When In [R-3m, No. 166] is calculated with DFT-PBEsol, the ρ is 7.438 g/cc, the ⟨dNN⟩ is 3.260 Å, the cell parameter a is 3.362 Å and the c lattice constant is 7.856 Å. Experiment gives In (face-centred tetragonal, I4/mmm) a density of 7.3 g/cm³ (293 K).
We ran PBE+D3(BJ) on HfSe2 [Fm-3m, No. 225] and found that its ρ is 8.155 g/cc, its ⟨dNN⟩ is 2.812 Å, its cell parameter a is 6.495 Å and its shortest interatomic distance involving Hf is 2.812 Å. Experiment gives HfSe2 (P-3m1) a density of 7.46 g/cm³.